Simulation summary

Calculations on interstitial Cl (Cl$_\text{i}$) in trigonal Ni$_2$Al$_3$ in P$\bar{3}$m1, no. 164 (another low site, Cl takes a site of Ni and pushes that atom out, Cl next to 4 Al, host Ni displaced off the lattice sites, 0.69 Å from the nearest ideal Ni site) with DFT-r2SCAN yield a vibrational energy ħω of Cl in the fixed host (lowest of three modes) of 16 meV, a vibrational energy ħω of Cl in the fixed host (middle of three modes) of 17 meV and a vibrational energy ħω of Cl in the fixed host (highest of three modes) of 43 meV.
Calculations on migration of the Cl interstitial in tetragonal TiAlN$_2$ in I4$_1$/amd, no. 141 (at rest Cl takes a site of N and pushes that atom out, at the highest saddle for diffusion within the (001) plane, Cl next to 2 Al and 4 N and 3 Ti, host N displaced off the lattice sites) with DFT-r2SCAN yield a vibrational energy ħω of Cl in the fixed host (lower of two modes across the path) of 56 meV and a vibrational energy ħω of Cl in the fixed host (higher of two modes across the path) of 57 meV.
Calculations on the V_Ti–Cl complex in tetragonal Ti$_2$CN in I4$_1$/amd, no. 141 (Cl next to 5 Ti and 4 C and 5 N, host C displaced off the lattice sites) with DFT-r2SCAN yield a vibrational energy ħω of Cl in the fixed host (lowest of three modes) of 29 meV, a vibrational energy ħω of Cl in the fixed host (middle of three modes) of 45 meV and a vibrational energy ħω of Cl in the fixed host (highest of three modes) of 46 meV.